Calculated properties

We ran DFT (r2SCAN) on BrGdTe [Pmmn] and found that its volume is 37.2 Å3/atom. We ran r2SCAN+U on Li2CrO3 [C2/c] and found that its largest atomic magnetic moment is 1.57 Bohr magnetons, its saturation magnetisation μ_0M_s is 0.00 T and its energy gain of the FM state over the most stable alternative spin configuration is -2 meV per magnetic atom.